First-principles data

At the DFT-HSE06 level, a neutral Ru antisite on the Hf site in HfRuRhIn in F-43m, #216 (supercell size: 32 atoms, reference: pure elements) (remark: doubtful: it includes the strain energy of another functional's geometry) shows a formation enthalpy of 4.19 eV.
At the N12 level, a neutral vacant Pd site (site 3 of 5) in WPd12Sn3 in P4/mmm, #123 (supercell of 32 atoms) shows a DOS within ~0.4 eV of EF of 0.546 states/eV per atom.
According to r2SCAN+SOC, Ta3W4Mo2(10-10) surface in P-3m1, #164 (7.8 Å thick layer) has a surface energy γ of 3.46 J/m^2.
According to DFT-PBEsol, a nanosheet of HfSTe in P2/m, #10 (4-layer) has a work function φ of 5.06 eV.